r²SCAN+SOC predicts that As substituting for Si (site 1 of 2) in Ti2Si3 (space group Fmmm) (1 in 18) has a substitution energy of -0.02 eV. DFT (PBEsol) gives the (010) surface of Pb3SnS4 (space group C2/m) (8.3 Å film) a VBM depth below vacuum of 4.46 eV.